Computed values

Q: What does r2SCANh give for OsRbF$_6$ [R$\bar{3}$]?
A: The largest local magnetic moment (spin contribution) is 1.708 μB.